Relaxed structures from a DFT study of Pt on Zr's site at the coherent twin boundary through the cations on (111) in ZrN (Fm-3m)

They can include metastable forms and reference structures, such as a clean host or a free molecule. Learned potentials proposed many of the starting structures, and made any amorphous part.

A guest at one site (N126PtZr125), relaxed in r2SCAN:
252
Lattice="9.7285 0 0 -4.8643 8.4252 0 0 0 37.2119" pbc="T T T"
Pt 1.621 0.936 0.535
Zr 1.621 6.553 1.249
Zr 4.805 0.949 1.305
Zr 8.167 0.949 1.305
Zr 0.019 3.686 1.305
Zr 3.224 3.686 1.305
Zr 6.486 3.745 1.284
Zr -1.662 6.598 1.305
Zr 4.905 6.598 1.305
N 6.486 1.851 2.57
N -1.603 4.691 2.57
N 1.621 4.682 2.591
N 4.846 4.691 2.57
N 0.001 7.488 2.591
N 3.242 7.488 2.591
N -0.077 1.917 2.713
N 3.32 1.917 2.713
N -3.243 7.4 2.713
Zr 0.028 0.016 3.874
Zr 3.215 0.016 3.874
Zr 6.486 0.001 3.912
Zr 1.621 2.776 3.874
Zr -0.001 5.616 3.912
Zr 3.244 5.616 3.912
Zr 4.924 2.843 3.964
Zr 8.048 2.843 3.964
Zr 6.486 5.548 3.964
N 1.621 0.936 5.269
N 4.849 0.928 5.268
N 8.123 0.928 5.268
N 0.015 3.735 5.268
N 3.228 3.735 5.268
N 6.486 3.745 5.346
N -1.622 6.571 5.268
N 1.621 6.553 5.26
N 4.865 6.571 5.268
Zr -0.002 1.873 6.588
Zr 3.244 1.873 6.588
Zr 6.486 1.885 6.585
Zr -1.633 4.674 6.585
Zr 1.621 4.692 6.584
Zr 4.876 4.674 6.585
Zr -3.243 7.487 6.588
Zr 0.009 7.484 6.584
Zr 3.233 7.484 6.584
N 0.001 0 7.85
N 3.242 0 7.85
N 6.486 -0.001 7.858
N -1.617 2.806 7.866
N 1.621 2.808 7.85
N 4.86 2.806 7.866
N -3.243 5.622 7.866
N 0.001 5.617 7.858
N 3.242 5.617 7.858
Zr 1.621 0.936 9.257
Zr 4.864 0.934 9.257
Zr 8.108 0.934 9.257
Zr 0.002 3.745 9.257
Zr 3.241 3.745 9.257
Zr 6.486 3.745 9.269
Zr -1.62 6.554 9.257
Zr 1.621 6.553 9.262
Zr 4.863 6.554 9.257
N 3.244 -0.001 10.658
N 6.486 0 10.66
N 9.728 -0.001 10.658
N -1.62 2.807 10.661
N 1.621 2.809 10.658
N 4.862 2.807 10.661
N -3.243 5.619 10.661
N 0 5.617 10.66
N 3.243 5.617 10.66
Zr 0 1.872 11.938
Zr 3.243 1.872 11.938
Zr 6.486 1.871 11.941
Zr -1.621 4.681 11.941
Zr 1.621 4.681 11.944
Zr 4.864 4.681 11.941
Zr -3.243 7.489 11.938
Zr 0.001 7.489 11.944
Zr 3.242 7.489 11.944
N 1.621 0.936 13.244
N 4.864 0.938 13.245
N 8.107 0.938 13.245
N -0.002 3.743 13.245
N 3.245 3.743 13.245
N 6.486 3.745 13.245
N -1.623 6.552 13.245
N 1.621 6.553 13.245
N 4.866 6.552 13.245
Zr 0 0 14.593
Zr 3.243 0 14.593
Zr -1.621 2.808 14.594
Zr 1.621 2.809 14.593
Zr 4.864 2.808 14.594
Zr -3.243 5.617 14.594
Zr 0.002 5.618 14.594
Zr 3.241 5.618 14.594
Zr 1.621 8.423 14.594
N 0.001 1.872 15.915
N 3.242 1.872 15.915
N 6.486 1.872 15.914
N -1.621 4.681 15.914
N 1.621 4.68 15.916
N 4.864 4.681 15.914
N -3.243 7.49 15.915
N -0.001 7.49 15.916
N 3.244 7.49 15.916
Zr 1.621 0.936 17.225
Zr 4.865 0.936 17.226
Zr 8.106 0.936 17.226
Zr -0.001 3.745 17.226
Zr 3.244 3.745 17.226
Zr 6.486 3.745 17.225
Zr -1.621 6.552 17.226
Zr 1.621 6.553 17.225
Zr 4.864 6.552 17.226
N 0 0 18.551
N 3.243 0 18.551
N -1.622 2.809 18.552
N 1.621 2.808 18.551
N 4.865 2.809 18.552
N -3.243 5.616 18.552
N 0.001 5.617 18.552
N 3.242 5.617 18.552
N 1.621 8.424 18.552
Zr 0.001 1.872 19.877
Zr 3.242 1.872 19.877
Zr 6.486 1.873 19.877
Zr -1.622 4.68 19.877
Zr 1.621 4.68 19.878
Zr 4.865 4.68 19.877
Zr -3.243 7.49 19.877
Zr 0 7.489 19.878
Zr 3.243 7.489 19.878
N 1.621 0.936 21.19
N 4.865 0.936 21.189
N 8.107 0.936 21.189
N 0 3.745 21.189
N 3.243 3.745 21.189
N 6.486 3.745 21.189
N -1.621 6.552 21.189
N 1.621 6.553 21.19
N 4.864 6.552 21.189
Zr 0 0 22.51
Zr 3.242 0 22.51
Zr 6.486 0 22.51
Zr -1.621 2.808 22.51
Zr 1.621 2.808 22.51
Zr 4.864 2.808 22.51
Zr -3.243 5.617 22.51
Zr 0 5.617 22.51
Zr 3.243 5.617 22.51
N -0.001 1.873 23.858
N 3.244 1.873 23.858
N 6.486 1.872 23.858
N -1.621 4.681 23.858
N 1.621 4.681 23.859
N 4.864 4.681 23.858
N -3.243 7.488 23.858
N 0 7.489 23.859
N 3.243 7.489 23.859
Zr 1.621 0.936 25.161
Zr 4.864 0.937 25.164
Zr 8.107 0.937 25.164
Zr -0.001 3.744 25.164
Zr 3.244 3.744 25.164
Zr 6.486 3.745 25.162
Zr -1.622 6.552 25.164
Zr 1.621 6.553 25.164
Zr 4.865 6.552 25.164
N -0.001 0 26.444
N 3.243 0 26.444
N -1.62 2.808 26.443
N 1.621 2.809 26.444
N 4.863 2.808 26.443
N -3.243 5.618 26.443
N 0.001 5.617 26.444
N 3.242 5.617 26.444
N 1.621 8.424 26.444
Zr 0.001 1.872 27.844
Zr 3.242 1.872 27.844
Zr 6.486 1.874 27.844
Zr -1.623 4.68 27.844
Zr 1.621 4.68 27.846
Zr 4.865 4.68 27.844
Zr -3.243 7.491 27.844
Zr -0.001 7.489 27.846
Zr 3.243 7.489 27.846
N 6.486 0 29.247
N 1.621 2.81 29.246
N 4.866 2.809 29.241
N 8.105 2.809 29.241
N 0 5.617 29.247
N 3.243 5.617 29.247
N 6.486 5.615 29.241
N -1.62 8.424 29.246
N 4.863 8.424 29.246
Zr 1.621 0.936 30.519
Zr 4.866 0.942 30.517
Zr 8.105 0.942 30.517
Zr -0.006 3.743 30.517
Zr 3.249 3.743 30.517
Zr 6.486 3.745 30.537
Zr -1.626 6.549 30.517
Zr 4.868 6.549 30.517
Zr 1.621 6.553 30.513
N 0.001 1.872 31.833
N 3.242 1.872 31.833
N 6.486 1.865 31.822
N -1.615 4.684 31.822
N 1.621 4.682 31.817
N 4.858 4.684 31.822
N -3.243 7.491 31.833
N 0.001 7.488 31.817
N 3.241 7.488 31.817
Zr 6.486 0.007 33.182
Zr 1.621 2.814 33.182
Zr 4.875 2.815 33.174
Zr 8.096 2.815 33.174
Zr -0.006 5.613 33.182
Zr 3.249 5.613 33.182
Zr 6.486 5.605 33.174
Zr -1.617 8.423 33.182
Zr 4.86 8.423 33.182
N 1.621 0.936 34.48
N 4.85 0.948 34.511
N 8.122 0.948 34.511
N -0.003 3.726 34.511
N 3.246 3.726 34.511
N 6.486 3.745 34.52
N -1.639 6.559 34.511
N 1.621 6.553 34.487
N 4.882 6.559 34.511
Zr -0.026 1.887 35.8
Zr 3.269 1.887 35.8
Zr 6.486 1.86 35.83
Zr -1.611 4.687 35.83
Zr 1.621 4.708 35.762
Zr 4.854 4.687 35.83
Zr -3.243 7.459 35.8
Zr 0.024 7.475 35.762
Zr 3.219 7.475 35.762
N 1.621 3.018 37.112
N -1.44 8.32 37.112
N 4.683 8.32 37.112
N 6.486 0.007 37.167
N -1.613 2.804 37.159
N 4.856 2.804 37.159
N -3.243 5.626 37.159
N -0.006 5.613 37.167
N 3.249 5.613 37.167
